With DFT (r2SCAN), we obtain for Hf2CuAuGa2 (P3m1) an imaginary part of the interband dielectric function at 0.5 eV of 0.58, an imaginary part of the interband dielectric function at 0.75 eV of 20, an imaginary part of the interband dielectric function at 1 eV of 35, an imaginary part of the interband dielectric function at 1.25 eV of 21, an imaginary part of the interband dielectric function at 1.5 eV of 20 and an imaginary part of the interband dielectric function at 2 eV of 24.
Calculations on Na2TiSb2S6 (C2/m) with hybrid DFT (HSE06) yield a calculated min. direct gap of 1.13 eV, a bandgap calculated with spin–orbit coupling (SOC) of 1.01 eV and a calculated SOC-corrected minimum direct gap of 1.10 eV.
With DFT (r2SCAN), we obtain for Zn6Ga2Al (#2) a R at λ = 450 nm of 85 %, a R at λ = 550 nm of 83 %, a R at λ = 633 nm of 83 % and a R at λ = 650 nm of 83 %.
Calculations on Y2CrO5 (#62) with r2SCAN+U yield a shortest Cr–O bond length of 1.73 Å and a shortest Y–O bond length of 2.24 Å.
Calculations on CsCeVS4 (#11) with r2SCAN+rVV10 yield a formation energy relative to the convex hull of 69 meV per atom, a cohesion energy of 4.86 eV/atom and a mass density of 3.80 g/cc.
Calculations on NaLiCrCl6 (#149) with r2SCAN+U yield a N(E_F) of 0.60 per eV per atom.
Calculations on Tl2RhBr6 (#225) with r2SCAN+rVV10 yield a shortest Rh–Br bond length of 2.46 Å and a shortest Tl–Br bond length of 3.57 Å.
Calculations on Ba3InP3 (#62) with r2SCAN+rVV10 yield an electric field gradient V_zz at In of -6.18 ×10²¹ V/m², an In quadrupolar asymmetry parameter η_Q of 0.35, an unsigned quadrupole coupling constant (QCC) of In of 115 MHz and a highest pure quadrupole resonance frequency of indium of 19.1 MHz.